Formula	Space group	Case	Functional	Remark	Result
reaction ScCp2Cl* + H* → ScCpCl* + CpH* on Sc/Si-terminated ScSi(010) (axes c < a < b)	-	-	optB88-vdW//rev-vdW-DF2	the same calculation in rev-vdW-DF2 missed its lab check; the saddle is only one stage's, and another may be higher; DFT didn't follow the whole path	activation barrier from the separately adsorbed reactants 1.36 eV
Ge(111), with one Cl on each top Ge atom	-	etch step (*Ge)3GeCl + MeOH(g) → (*Ge)3Ge(OCH3) + HCl(g) (MeOH replacing Cl), 1.25 nm² cell	HSE06-D3(BJ)//r2SCAN+rVV10	not checked against measurements	adsorption energy before reaction (negative if bound) -0.19 eV; reaction energy (from the separated reactants to the separated products) 0.51 eV; reaction energy (from the separated reactants to the adsorbed products, before desorption) 0.32 eV; desorption energy of the gaseous product 0.19 eV
Y,Sc-codoped polar orthorhombic (Pca2_1) Hf0.5Zr0.5O2 with Y on 6.25% and Sc on 6.25% of the cation sites and compensating vacancies on 3.12% of the O sites	-	fully relaxed (zero stress), one Hf14Zr14Y2Sc2O62 SQS realization, single ferroelectric domain, Voigt axes 1 ∥ long lattice vector and 3 ∥ P counted from fluorite	r2SCAN meta-GGA	not checked against measurements; the polar phase is strongly distorted	elastic constant C11 229 GPa; elastic constant C22 407 GPa; elastic constant C33 387 GPa; elastic constant C23 134 GPa; elastic constant C13 55 GPa; elastic constant C12 125 GPa
nickel monosilicide	No. 62	C atoms randomly occupying interstitial sites, 6.2 for every 100 lattice sites, starting position chosen with an ML potential	LDA on PBEsol geometries	the interstitials may not be on their most stable site; many defects may have changed form on relaxing; a cell changed shape, which a film might not allow	density of states at the Fermi level 0.33 states/(eV atom)